First-principles data

At the r2SCAN on r2SCAN+rVV10 geometries level, an F atom (bonded to 2 W of the surface) of reacted NF3 (split into N (on W) and 3 × F (on W)) on bare W(110) (coverage 0.88 per nm²) (remark: other products may be lower) shows an atoms-in-molecules (AIM) charge on F in the ground state of -0.72 e, a Bader atomic charge q(F) in the core-hole final state, hole charge counted of -0.06 e and a Bader electron gain ΔN of the adsorbate in response to core ionization (overestimates the transferred charge) of 0.37.
At the r2SCAN on r2SCAN+rVV10 geometries level, an F atom (bonded to C; one of 2 alike) of intact adsorbed CHF3 on non-crystalline HfO<sub>2</sub> carrying 6.7 OH per nm² of surface (adsorption density 0.84 nm⁻²) (remark: one small patch, and a learned potential made the glass) shows an atoms-in-molecules (AIM) charge on F in the ground state of -0.67 e, a Bader atomic charge q(F) in the core-hole final state, hole charge counted of 0.08 e and a Bader electron gain ΔN of the adsorbate in response to core ionization (overestimates the transferred charge) of 0.08.
At the r2SCAN on r2SCAN+rVV10 geometries level, an F atom (bonded to Al and 2 Ru of the surface) of reacted NF3 (split into N (on Al and Ru) and 3 × F (on Al and Ru)) on bare RuAl(110) (coverage 1.00 per nm²) (remark: other products may be lower) shows an atoms-in-molecules (AIM) charge on F in the ground state of -0.82 e, a Bader atomic charge q(F) in the core-hole final state, hole charge counted of -0.10 e and a Bader electron gain ΔN of the adsorbate in response to core ionization (overestimates the transferred charge) of 0.32.
At the DFT (r2SCAN) level, F<sub>O</sub>–v<sub>Hf</sub> in monoclinic ordered Hf<sub>0.5</sub>Zr<sub>0.5</sub>O<sub>2</sub> in Pc (polar orthorhombic phase, Hf and Zr in alternate (001) planes, charge -3, on the O site with 2 Hf at 2.04 to 2.13 Å and 1 Zr at 2.17 Å, atom: F with 1 Hf at 2.14 Å, 1 Zr at 2.16 Å and 3 O at 2.46 to 2.76 Å, part of the defect) shows a QTAIM atomic charge of F in the ground state of -0.78 e.
According to r2SCAN on r2SCAN+rVV10 geometries, an F atom (bonded to 3 Mo of the surface) of reacted HF (split into F (on Mo) and H (on Mo)) on O(2×1)/Mo(110) with threefold-hollow adsorption at θ_O = 0.5 (adsorption density 0.89 nm⁻²) (remark: other products may be lower) has an atoms-in-molecules (AIM) charge on F in the ground state of -0.71 e, a Bader atomic charge q(F) in the core-hole final state, hole charge counted of -0.06 e and a Bader electron gain ΔN of the adsorbate in response to core ionization (overestimates the transferred charge) of 0.35.
At the r2SCAN on r2SCAN+rVV10 geometries level, a surface F atom (bonded to Al; 0.3 Å above the adsorbate-free surface's top heavy atom) beside intact adsorbed EtSH on amorphous Al<sub>2</sub>O<sub>3</sub> surface at a coverage of 7.2 F atoms per nm² (adsorption density 0.90 nm⁻²) (remark: one small patch, and a learned potential made the glass; the surface is metastable, as it has a lower form; a bond of the surface opens) shows an atoms-in-molecules (AIM) charge on F in the ground state of -0.86 e and a Bader atomic charge q(F) in the core-hole final state, hole charge counted of -0.01 e.
At the DFT (r2SCAN) level, an added F atom (bonded to 1 Zr at 2.24 Å and 3 Ti at 2.26 to 2.42 Å; 1.3 Å outside the electrode's outer plane that the polarization points away from) at F on O's site (1.3 Å outside the electrode's outer plane that the polarization points away from) in a stack of TiN(111)/orthorhombic Hf<sub>0.5</sub>Zr<sub>0.5</sub>O<sub>2</sub>/TiN(111) stack with 5.6 additional O atoms per nm² (remark: one small model of the interface; the oxide has a head-to-head domain wall) shows a fluorine net charge from Bader partitioning of the ground-state density of -0.86 e.
According to r2SCAN on r2SCAN+rVV10 geometries, an F atom (bonded to W; one of 5 alike) of intact adsorbed WF6 on amorphous Si<sub>3</sub>N<sub>4</sub> slab terminated by NH<sub>2</sub> (4.3 nm⁻²) and NH (4.3 nm⁻²) (adsorption density 0.86 nm⁻²) (remark: one small patch, and a learned potential made the glass; the surface is metastable, as it has a lower form; partly dissociated, with a bond stretched by over 18%) has an atoms-in-molecules (AIM) charge on F in the ground state of -0.59 e and a spread of initial-state F 1s binding-energy shifts over like sites (maximum minus minimum) of 0.27 eV.
According to DFT (r2SCAN), As<sub>N</sub>–F<sub>N</sub> in wurtzite GaN in P6<sub>3</sub>mc (charge +2, atom: F with 4 Ga at 2.14 to 2.28 Å, part of the defect) has a QTAIM atomic charge of F in the ground state of -0.83 e.
At the r2SCAN on r2SCAN+rVV10 geometries level, an F atom (in F3S; bonded to S; F-S 1.61 Å) of reacted SF6 (split into F3S (on Si) and 3 × F (on Si)) on p(2×2) asymmetric-dimer reconstruction of clean Si(100) (adsorption density 0.85 nm⁻²) (remark: other products may be lower) shows an atoms-in-molecules (AIM) charge on F in the ground state of -0.66 e.
According to r2SCAN on r2SCAN+rVV10 geometries, an F atom (in a molecule with no bond to the surface; bonded to C; F-C 1.36 Å; one of 2 alike) of intact adsorbed hexafluorobutadiene on non-crystalline SiO<sub>2</sub> carrying 4.1 OH per nm² of surface (adsorption density 0.69 nm⁻²) (remark: one small patch, and a learned potential made the glass; the surface is metastable, as it has a lower form) has an atoms-in-molecules (AIM) charge on F in the ground state of -0.66 e, a Bader atomic charge q(F) in the core-hole final state, hole charge counted of 0.06 e, a Bader electron gain ΔN of the adsorbate in response to core ionization (overestimates the transferred charge) of 0.04 and a spread of initial-state F 1s binding-energy shifts over like sites (maximum minus minimum) of 0.32 eV.
According to DFT (r2SCAN), the bound F–vacancy pair, with the vacancy on the Si site, in cubic RuSi in Pm-3m (8 Ru and 6 Si around the fluorine atom) has a Bader charge on F of -0.77 e and a F Bader volume of 9.1 Å^3.
According to r2SCAN on r2SCAN+rVV10 geometries, an F atom (bonded to Ru of the surface; one of 2 alike) of reacted F2 (split into 2 × F (on Ru)) on Ru(0001) with one hcp-bound O atom per four top-layer Ru atoms (2×2 periodicity) (adsorption density 0.99 nm⁻²) (remark: other products may be lower) has an atoms-in-molecules (AIM) charge on F in the ground state of -0.59 e, a Bader atomic charge q(F) in the core-hole final state, hole charge counted of 0.01 e and a Bader electron gain ΔN of the adsorbate in response to core ionization (overestimates the transferred charge) of 0.41.
At the r2SCAN on r2SCAN+rVV10 geometries level, an F atom (bonded to 3 Mg of the surface; accepting an H bond from O) of reacted HF (split into F (on Mg) and H2O (with OH from the slab, with no bond to the surface)) on hydroxylated MgO(111), with 13.1 bridging OH per nm² (coverage 1.09 per nm²) (remark: other products may be lower) shows an atoms-in-molecules (AIM) charge on F in the ground state of -0.88 e, a Bader atomic charge q(F) in the core-hole final state, hole charge counted of -0.06 e and a Bader electron gain ΔN of the adsorbate in response to core ionization (overestimates the transferred charge) of 0.18.
At the r2SCAN on r2SCAN+rVV10 geometries level, an F atom (bonded to Ga and Zn of the surface) of reacted F2 (split into F (on Ga and Zn) and F (on Ga)) on non-crystalline InGaZnO<sub>4</sub> carrying 6.9 OH per nm² of surface (adsorption density 0.86 nm⁻²) (remark: one small patch, and a learned potential made the glass; the surface is metastable, as it has a lower form; other products may be lower) shows an atoms-in-molecules (AIM) charge on F in the ground state of -0.76 e, a Bader atomic charge q(F) in the core-hole final state, hole charge counted of -0.02 e and a Bader electron gain ΔN of the adsorbate in response to core ionization (overestimates the transferred charge) of 0.25.
At the r2SCAN on r2SCAN+rVV10 geometries level, an F atom (bonded to Hf) of intact adsorbed HfF4 on TiN(111) with a mixed O/OH termination (O:OH = 2:1) filling all sites of the next N layer (adsorption density 1.08 nm⁻²) (remark: an idealized termination; the hole is probably overscreened in this small cell; a charge-transfer final state, so the main line may lie higher) shows a Bader atomic charge q(F) in the core-hole final state, hole charge counted of 0.02 e and a Bader electron gain ΔN of the adsorbate in response to core ionization (overestimates the transferred charge) of 0.50.
According to DFT (r2SCAN), Si-site F at a (110) planar stacking fault (SF) in tetragonal MoSi<sub>2</sub> in I4/mmm (rigid-body shift (1/4)[1-11]) has a Bader charge of F at the site nearest the fault plane of -0.88 e, a nearest-neighbor distance of F on the site nearest the fault plane of 1.88 angstrom, a net atomic charge of F from Bader analysis, far from the fault of -0.78 e, a nearest-neighbor distance of F far from the fault of 2.151 angstrom and a relaxation volume far from the fault of 1.4 Å^3.
At the r2SCAN on r2SCAN+rVV10 geometries level, an F atom (bonded to Ti of the surface; one of 2 alike) of reacted NF3 (split into N (on Si and Ti), F (on Si) and 2 × F (on Ti)) on bare C54-phase TiSi<sub>2</sub>(001) (adsorption density 0.64 nm⁻²) (remark: the thin slab distorts; the surface is metastable, as it has a lower form; other products may be lower) shows an atoms-in-molecules (AIM) charge on F in the ground state of -0.67 e, a Bader atomic charge q(F) in the core-hole final state, hole charge counted of 0.00 e and a Bader electron gain ΔN of the adsorbate in response to core ionization (overestimates the transferred charge) of 0.38.
According to DFT (r2SCAN), La<sub>Ca</sub> in fluorite CaF<sub>2</sub> (charge +1, atom: F with 1 La at 2.39 Å and 3 Ca at 2.40 Å, 2.4 Å from the defect) has a QTAIM atomic charge of F in the ground state of -0.83 e and a change in F Bader charge relative to the perfect crystal of 0.02 e.
According to r2SCAN on r2SCAN+rVV10 geometries, an F atom (bonded to W; F-W 1.82 Å; one of 2 alike) of intact adsorbed WF6 on bare AlN(10-10) (coverage 1.08 per nm²) (remark: partly dissociated, with a bond stretched by over 18%; at best metastable, as a reacted form is lower) has an atoms-in-molecules (AIM) charge on F in the ground state of -0.55 e.
According to DFT (r2SCAN), one fluorine atom captured by a single vacancy in cubic Ag in Fm-3m (F in 12-fold Ag coordination) has a Bader charge on F of -0.74 e and a F Bader volume of 12.4 Å^3.
According to r2SCAN on r2SCAN+rVV10 geometries, an F atom (bonded to Ti, and to Al of the surface; one of 3 alike) of intact adsorbed TiF4 on pristine NiAl(110) (adsorption density 1.08 nm⁻²) has an atoms-in-molecules (AIM) charge on F in the ground state of -0.84 e, a Bader atomic charge q(F) in the core-hole final state, hole charge counted of -0.10 e, a Bader electron gain ΔN of the adsorbate in response to core ionization (overestimates the transferred charge) of 0.48 and a spread of initial-state F 1s binding-energy shifts over like sites (maximum minus minimum) of 0.30 eV.
At the DFT (r2SCAN) level, the bound F–vacancy pair, with the vacancy on the Ta site, in hexagonal TaSi<sub>2</sub> in P6<sub>2</sub>22 (F in 2-fold Si coordination) shows a Bader charge on F of -0.94 e and a F Bader volume of 10.1 Å^3.
At the r2SCAN on r2SCAN+rVV10 geometries level, an F atom (bonded to Si of the surface) of reacted NF3 (split into F2N (on Ge) and F (on Si)) on Si<sub>0.5</sub>Ge<sub>0.5</sub>(100)-(2×1) slab whose dimer atoms each carry one H (adsorption density 0.82 nm⁻²) (remark: one random arrangement of the alloy; other products may be lower) shows an atoms-in-molecules (AIM) charge on F in the ground state of -0.86 e, a Bader atomic charge q(F) in the core-hole final state, hole charge counted of -0.06 e and a Bader electron gain ΔN of the adsorbate in response to core ionization (overestimates the transferred charge) of 0.19.